Calculated properties

SnWO5 in Pm, +1.5% biaxial strain in the (001) plane by PBEsol -> strain energy 4.687 meV atom⁻¹, ⟨σ∥⟩ (tension positive) 4.038 GPa
CdZn₅S₃Se₃ in Cm, -1% (001) biaxial strain by Stillinger-Weber (force field) -> strain energy 1.686 meV atom⁻¹, ⟨σ∥⟩ (tension positive) -1.235 GPa
AgGaSeTe in P3m1, -2.4% uniaxial strain along [0001], other dimensions held by PBEsol (remark: doubtful) -> strain energy 4.574 meV atom⁻¹
Bi₃SbTe₆ in R3m, +1% (001) biaxial strain by GFN1-xTB (tight binding) -> strain energy 1.050 meV atom⁻¹, ⟨σ∥⟩ (tension positive) 0.567 GPa
ZrSn₃S₈, sheet, in-plane strain: -1.2%, biaxial by PET-MAD-S 1.6 (machine-learned potential) -> strain energy 3.315 meV atom⁻¹, mean in-plane 2D stress (positive = tensile) -1.152 N/m
WMoSeTe3 in P3m1, +2.25% shear strain between [11-20] and [1-100] by rev-vdW-DF2 -> strain energy 2.114 meV atom⁻¹, shear stress 1.252 GPa
NaLi₂F₃ in I4/mmm, -1% strain applied along the [001] axis by PBE -> strain energy 0.407 meV atom⁻¹, uniaxial stress σ (positive in tension) -0.929 GPa
Li5AgO2S in P4/mmm, -1.5% uniaxial strain along [100] by MACE-MPA-0 (machine-learned potential) -> strain energy 0.804 meV atom⁻¹, uniaxial stress σ (positive in tension) -1.240 GPa
LiNa2CuSe2 in P-6m2, +1% biaxial strain in the (0001) plane by PW91 -> strain energy 1.362 meV atom⁻¹, ⟨σ∥⟩ (tension positive) 1.026 GPa
MoPb₂ in P6₄22, -0.75% strain applied along the [11̄00] axis by LDA -> strain energy 0.408 meV atom⁻¹, uniaxial stress σ (positive in tension) -0.876 GPa
Ga₃Al₃As₅Sb in P3m1, -1% (0001) biaxial strain by r2SCAN -> strain energy 2.462 meV atom⁻¹, ⟨σ∥⟩ (tension positive) -1.684 GPa
TaSe₂ (tantalum(IV) selenide), sheet, uniaxially strained by +1.5% along a shortest lattice vector, transverse dimensions unchanged by MACE-MPA-0 (machine-learned potential) -> strain energy 1.716 meV atom⁻¹, uniaxial membrane stress (negative in compression) 1.040 N/m
GeSiN₂O in Cm, -2% strain applied along the [100] axis by PET-OMat-S (machine-learned potential) -> strain energy 2.487 meV atom⁻¹, uniaxial stress σ (positive in tension) -3.251 GPa
W₂MoS₃Se₃, sheet, in-plane strain: +3%, biaxial by Stillinger-Weber (force field) -> strain energy 22.37 meV atom⁻¹, mean in-plane 2D stress (positive = tensile) 3.752 N/m
ZrMoS₄ in P6̄m2, +1.5% strain applied along the [112̄0] axis by PBE+D3(BJ) -> strain energy 1.613 meV atom⁻¹, uniaxial stress σ (positive in tension) 1.929 GPa
HfPtSSe₃, sheet, in-plane strain: +2%, biaxial by PBE -> strain energy 7.567 meV atom⁻¹, mean in-plane 2D stress (positive = tensile) 1.527 N/m
SnHfSiO₆ in P2, -1% (001) biaxial strain by MACE-MPA-0 (machine-learned potential) -> strain energy 1.132 meV atom⁻¹, ⟨σ∥⟩ (tension positive) -0.889 GPa
W2S3Se in P3m1, -1% biaxial strain in the (0001) plane by PET-OMAD-S+D3(BJ) (machine-learned potential) -> strain energy 3.356 meV atom⁻¹, ⟨σ∥⟩ (tension positive) -3.197 GPa
Pt3NiSi4 in Pm, +2% biaxial strain in the (010) plane, other dimensions held by PET-OMat-S (machine-learned potential) -> strain energy 12.76 meV atom⁻¹, ⟨σ∥⟩ (tension positive) 6.637 GPa
MgZnO₂ in Cm, (001) plane strained biaxially by +1.5%, remaining dimensions unchanged by rigid-ion Morse (force field) -> strain energy 4.675 meV atom⁻¹, ⟨σ∥⟩ (tension positive) 4.073 GPa
Si₉C in Imm2, applied [001]–[010] shear of +6.75% by GFN1-xTB (tight binding) -> strain energy 18.66 meV atom⁻¹, shear stress 4.538 GPa
Ge₂SSe, sheet, in-plane strain: -2%, biaxial by SevenNet-l3i5 (machine-learned potential) -> strain energy 4.388 meV atom⁻¹, mean in-plane 2D stress (positive = tensile) -0.911 N/m
TiW in Cmmm, +2.4% strain applied along the [001] axis by PET-MAD-S 1.6 (machine-learned potential) -> strain energy 4.336 meV atom⁻¹, uniaxial stress σ (positive in tension) 3.419 GPa
rhombohedral bismuth iron oxide, +1.5% (0001) biaxial strain by MACE-MPA-0 (machine-learned potential) -> strain energy 5.197 meV atom⁻¹, ⟨σ∥⟩ (tension positive) 4.152 GPa
double perovskite Ba₂ScNbO₆, -0.8% (001) biaxial strain by PBEsol -> strain energy 2.113 meV atom⁻¹, ⟨σ∥⟩ (tension positive) -2.834 GPa
tetragonal hafnium(IV) oxide, (001) plane strained biaxially by -1.5%, remaining dimensions unchanged by PBE -> strain energy 10.13 meV atom⁻¹, ⟨σ∥⟩ (tension positive) -9.552 GPa
Ta₃VO₁₀ in Pm, +1.6% (001) biaxial strain by PET-OMat-S+D3(BJ) (machine-learned potential) -> strain energy 5.366 meV atom⁻¹, ⟨σ∥⟩ (tension positive) 3.691 GPa
Al4N3F3 in C2, -1% biaxial strain in the (001) plane by PET-OMAD-S+D3(BJ) (machine-learned potential) -> strain energy 2.190 meV atom⁻¹, ⟨σ∥⟩ (tension positive) -3.753 GPa
NbW₆ in Fmmm, -0.5% strain applied along the [001] axis by PET-OMat-S (machine-learned potential) -> strain energy 0.423 meV atom⁻¹, uniaxial stress σ (positive in tension) -1.593 GPa
monoclinic barium bismuth oxide in C2/m, +1% (001) biaxial strain by r2SCAN -> strain energy 1.673 meV atom⁻¹, ⟨σ∥⟩ (tension positive) 1.799 GPa
Ca3ZnF8 in Cmmm, -2.4% biaxial strain in the (100) plane by PBE -> strain energy 9.595 meV atom⁻¹, ⟨σ∥⟩ (tension positive) -4.371 GPa
Zn₂SnGeO₆ in R3, +1% (0001) biaxial strain by rigid-ion Morse (force field) -> strain energy 2.635 meV atom⁻¹, ⟨σ∥⟩ (tension positive) 4.002 GPa